Compound & Space group & System & Functional & Remark & ΔP$_{min}$, lowest principal value of the transition-state elastic dipole tensor less the orientational average of the ground-state one (P > 0 for expansion) [eV] & Middle eigenvalue of ΔP = P$_{saddle}$ − ⟨P$_{ground}$ state⟩, with ⟨ ⟩ the average over orientations (positive for lattice expansion) [eV] & max. principal value of the migration dipole tensor, transition state minus orientational average of the ground state (> 0 for expansion) [eV] \\
\hline
B31 NiSi & - & $\mathrm{H_{i}}$ diffusion, path: the lowest for long-range travel along one line & RPBE & not checked against measurements & -1.2 & 1.0 & 5.0 \\
fcc Pt & - & platinum vacancy hopping, path: a nearest-neighbour hop & PBEsol & this method missed its lab check & 0.1 & 2.3 & 11.4 \\
beta-Si$_{3}$N$_{4}$ & - & $\mathrm{P_{i}}$ diffusion, path: the lowest for long-range travel along one line, charge +1 & PBEsol & a rival form or path lies close; not checked against measurements & -3.1 & -2.7 & 0.9 \\
monoclinic InGaZnO$_{4}$ & P2/m & $\mathrm{Cr_{i}}$ diffusion, with its cations ordered, path: the lowest for long-range travel along one line, charge +3 & PBEsol & depends on the cell's size; a rival form or path lies close; the supercell may bias an open shell's anisotropy; not checked against measurements & -10.5 & 1.3 & 9.2 \\
4H-SiC & - & $\mathrm{As_{i}}$ diffusion, path: the lowest for long-range travel within one plane, charge +1 & PBEsol & a change of spin could lower the barrier; a rival form or path lies close; the supercell may bias an open shell's anisotropy; not checked against measurements & -18.5 & -3.7 & -2.4 \\
cubic Y2O3 & Ia-3 & Si migration by the interstitial mechanism, path: the lowest for long-range travel, charge +4 & HSE06 & not checked against measurements & -12.4 & -0.8 & 1.3 \\
fcc Ni & - & nickel vacancy hopping, path: a nearest-neighbour hop & RPBE & this method missed its lab check & -0.4 & -0.4 & 7.3 \\
HfO2 & Pca21 & As migration by the interstitial mechanism, path: the lowest for long-range travel along one line, charge -1 & HSE06 & a rival form or path lies close; not checked against measurements & -18.3 & -4.7 & 8.2 \\
diamond cubic Si & Fd-3m & Ti migration by the interstitial mechanism, path: the lowest for long-range travel, charge 0 & r²SCAN & an unconfirmed saddle; this method missed its lab check & -0.1 & 3.4 & 15.2 \\
Cu & Fm-3m & Pd migration by the vacancy mechanism, path: the lowest for long-range travel, on Cu's site, paired with a vacancy of Cu & PBEsol & a rival form or path lies close; this method missed its lab check & -3.5 & 0.7 & 5.6 \\
tetragonal ZrSiO$_{4}$ & I4$_{1}$/amd & $\mathrm{As_{i}}$ diffusion, path: the lowest for long-range travel along one line, charge -1 & r²SCAN & a rival form or path lies close; not checked against measurements & -1.2 & 1.4 & 7.9 \\
α-Al$_{2}$O$_{3}$ & - & $\mathrm{Zr_{i}}$ diffusion, path: the lowest for long-range travel along one line, charge +2 & r²SCAN & a rival form or path lies close; not checked against measurements & -2.0 & 1.5 & 9.4 \\
fluorite-type CoSi$_{2}$ & - & $\mathrm{H_{i}}$ diffusion, path: the lowest for long-range travel & RPBE & not checked against measurements & -4.5 & 1.5 & 7.1 \\
wurtzite GaN & - & $\mathrm{Pt_{i}}$ diffusion, path: the lowest for long-range travel within one plane, charge 0 & PBEsol & not checked against measurements & -5.0 & -0.6 & 8.9 \\
cubic C & Fd$\bar{3}$m & diffusion of the $\mathrm{Sn_{C}}$-$\mathrm{v_{C}}$ complex, path: the lowest for long-range travel, charge -2 & r²SCAN & depends on the cell's size; this method missed its lab check & -27.7 & 29.1 & 49.5 \\
Cu2O & Pn-3m & Li migration by the interstitial mechanism, path: the lowest for long-range travel, charge +1 & r²SCAN & not checked against measurements & 1.7 & 2.6 & 4.9 \\
baddeleyite (ZrO$_{2}$) & - & $\mathrm{N_{i}}$ diffusion, path: the lowest for long-range travel within one plane, charge +3 & PBEsol & not checked against measurements & 0.8 & 5.7 & 14.3 \\
alpha-Ti & - & diffusion of the $\mathrm{Zn_{Ti}}$-$\mathrm{v_{Ti}}$ complex, path: the lowest for long-range travel within one plane & r²SCAN & a rival form or path lies close; the same calculation in PBEsol missed its lab check & -3.5 & -2.7 & 8.2 \\
fcc Ir & - & diffusion of the $\mathrm{Cu_{Ir}}$-$\mathrm{v_{Ir}}$ complex, path: the lowest for long-range travel & RPBE & a rival form or path lies close; the same calculation in PBEsol missed its lab check & -2.3 & 2.9 & 13.7 \\
ZB InP & - & $\mathrm{Li_{i}}$ diffusion, path: the lowest for long-range travel, charge +1 & PBEsol & the same calculation in r2SCAN missed its lab check & -0.6 & 1.2 & 1.2 \\
HfZrO4 & Pc & Au migration by the interstitial mechanism, an ordered alloy, path: the lowest for long-range travel along one line, charge +3 & r²SCAN & depends on the cell's size; a rival form or path lies close; not checked against measurements & -18.9 & -4.6 & 10.5 \\
B1 MgO & - & $\mathrm{B_{i}}$ diffusion, path: the lowest for long-range travel, charge +3 & r²SCAN & not checked against measurements & -7.0 & 4.8 & 20.6 \\
CaF2 & Fm-3m & H migration by the interstitial mechanism, path: the lowest for long-range travel, charge +1 & PBEsol & not checked against measurements & -1.1 & -0.5 & 3.0 \\
wurtzite AlN & P6$_{3}$mc & diffusion of the $\mathrm{S_{N}}$-$\mathrm{v_{N}}$ complex, path: the lowest for long-range travel within one plane, charge +2 & DD-r²SCAN & the pair may not be bound; a rival form or path lies close; not checked against measurements & -6.2 & 2.7 & 13.3 \\